Computed values

* α-quartz GeO2 in P3121, (10-11) surface, 6.9 Å film: AM05 conduction band minimum below the vacuum level 5.70 eV
* LuBiO4 in C2/c, (010) surface, 5.5 Å film: HSEsol+SOC conduction band minimum below the vacuum level 5.36 eV
* Ga₂BAs₂Sb in Imm2, (100) face, 7.8 Å thick film: HSE06 conduction band minimum below the vacuum level 4.24 eV
* In2O3 in C2/m, (001) surface, 19.8 Å film: HSE06@PBE conduction band minimum below the vacuum level 5.48 eV [experiment: In2O3 (Ia-3): electron affinity = 4.3 eV]
* SnLiRbCl₆ in P312, (112̄0) face, 6.5 Å thick film: HSE12 conduction band minimum below the vacuum level 3.85 eV
* antifluorite Mg2Ge in Fm-3m, (111) surface, 7.4 Å film: PBEsol+D3(BJ) conduction band minimum below the vacuum level 2.76 eV
* Ba2HfOS3 in Immm, (010) surface, 12.4 Å film: TM conduction band minimum below the vacuum level 2.76 eV
* ScRbO₂ in I4̄2d, (110) face, 10.5 Å thick film: PBEsol conduction band minimum below the vacuum level 1.53 eV
* SnZnCu₂SeTe₃ in Cm, (010) face, 8.5 Å thick film: r²SCAN conduction band minimum below the vacuum level 3.65 eV
* BiPb₂ScO₆ in P2₁/c, (010) face, 5.8 Å thick film: r2SCAN+rVV10 conduction band minimum below the vacuum level 3.68 eV
* AlGaSrSe₄ in P4/nbm, (100) face, 15.3 Å thick film: LDA conduction band minimum below the vacuum level 4.33 eV
* zirconium disulphide, free-standing 2D crystal: r²SCAN conduction band minimum below the vacuum level 5.23 eV
* Bi₂Sb₄SeTe₈, free-standing 2D crystal: SG4 (remark: doubtful) conduction band minimum below the vacuum level 4.33 eV
* Zn₂MgS₃ in Imm2, (010) face, 5.8 Å thick film: WC (remark: doubtful: the result may owe much to the strain of another method's geometry) conduction band minimum below the vacuum level 3.76 eV
* IrSbS in Pca2₁, (010) face, 18.1 Å thick film: SCAN+rVV10 conduction band minimum below the vacuum level 4.65 eV
* CdNa₂GeO₄ in I4̄, (100) face, 12.8 Å thick film: HSE06 conduction band minimum below the vacuum level 3.85 eV
* Sn₃Hf₂S₉Se in Cm, free-standing 2D crystal, 1 ML: rev-vdW-DF2 conduction band minimum below the vacuum level 5.50 eV
* iron difluoride in C2/m, (110) face, 6.5 Å thick film: PBEsol (remark: not the ground state) conduction band minimum below the vacuum level 4.43 eV
* GeSiC in I41md, (110) surface, 4.7 Å film: mBEEF conduction band minimum below the vacuum level 3.31 eV
* BiGaSr in Pnma, (010) face, 9.7 Å thick film: HSE06 conduction band minimum below the vacuum level 3.55 eV
* Zn3SSe2 in Cc, (010) surface, 11.8 Å film: HISS conduction band minimum below the vacuum level 3.37 eV
* In5GaSe3S3 in Cm, sheet, 1 layer: HSE06+D3 conduction band minimum below the vacuum level 4.12 eV
* MgAs₂, (001)-cut slab, ~8 Å thick: LDA conduction band minimum below the vacuum level 3.85 eV
* MgZn3O4 in I4/mmm, (100) surface, 10.6 Å film: r²SCAN conduction band minimum below the vacuum level 3.22 eV